Simulation summary

crystal & space group & method & remark & average distance from Mo to its 12 nearest neighbors [Å] \\
\hline
Co5 Cr1 Mo2 & Cmmm, No. 65 & DFT-r2SCAN & doubtful & 2.566 \\